At the HSE level, the complex formed by a Mn atom occupying a Ga lattice site and the Ga vacancy in GaN (charge +2, spin 5/2, about Cs symmetry, nucleus: N with 3 Ga at 1.93 Å, 3.89 Å from the atom with the most spin, mean of 2 alike) (remark: a state with opposed spins is lower; the ground state is unsure) shows a smallest-magnitude principal value of the ¹⁴N hyperfine tensor of -0.92 MHz, a ¹⁴N A-tensor eigenvalue of intermediate magnitude of -1.00 MHz, a largest-magnitude principal value of the ¹⁴N hyperfine tensor of 22.6 MHz and a core spin-polarisation contribution to the ¹⁴N Fermi contact term of -8.00 MHz.